Formula & System & Functional & Wiberg bond order from Ir to the ligand's sulfuryl O & Lowest Wiberg bond order from Ir to water & Highest Wiberg bond order from Ir to water \\
\hline
aqueous [Ir(SO4)(H2O)5]⁺ & octahedral, singlet, ligand bound by 1 sulfuryl O; ligand, in any protonation state: sulfate & ωB97M-V/SMD//B3LYP-D4 with no outer waters & 0.46 & 0.34 & 0.41 \\